Compound & System & Method & Remark & Electric quadrupole coupling constant C_Q of the O-17 nucleus [MHz] \\
\hline
amorphous mixed oxide of indium, gallium and zinc in the atomic proportions 1:4:1 & O atom (bonded to 2 Ga and 1 Zn at 1.83 to 1.99 Å) (the lower in coupling of 2 such), defect-free, quenched sample 7 & LAK on r²SCAN geometries & such values missed their lab check; a learned potential made the glass & 4.88 \\
amorphous In-Zn mixed oxide with a molar In-to-Zn ratio of 5:1 & O atom (bonded to 2 In and 2 Zn at 1.99 to 2.30 Å), defect-free, quenched sample 7 & r²SCAN with semicore states & such values missed their lab check; a learned potential made the glass & 3.83 \\
amorphous In-Zn mixed oxide with a molar In-to-Zn ratio of 2:1 & O atom (bonded to 3 In and 1 Zn; 3.43 Å from the defect) at an O vacancy holding two H (charge 0; as two H on metals; the missing O was bonded to 4 In; nearest metals In at 2.1 Å, In at 2.3 Å, In at 2.4 Å, In at 2.8 Å and Zn at 3.7 Å) & HSE06 on r²SCAN geometries & such values missed their lab check; a learned potential made the glass & 3.12 \\
amorphous In-Zn oxide (In:Zn = 1:2) & O atom (bonded to 2 In and 2 Zn; 3.43 Å from the defect) at interstitial H (charge +1; as a hydroxyl; nearest metals Zn at 2.3 Å, In at 2.5 Å, In at 2.6 Å, In at 2.8 Å and In at 2.9 Å) & LAK on r²SCAN geometries & such values missed their lab check; a learned potential made the glass & -2.10 \\